DFT results

bare Cu(111), ordered monolayer of the thiol C11H24OS (R-SH → RS* + ½ H2, R = 11-hydroxyundecyl), 4.55 molecules per nm², 1 per cell; optB88-vdW on rev-vdW-DF2 geometries (remark: not checked against measurements; noisy by about 0.05 eV); Φ_bare 5.09 eV
bare Mo(110), ordered monolayer of the carboxylic acid C5H10O2 (R-COOH → RCOO* + ½ H2, R = butyl), 4.09 molecules per nm², 2 per cell; rev-vdW-DF2 (remark: not checked against measurements); Φ_bare 4.84 eV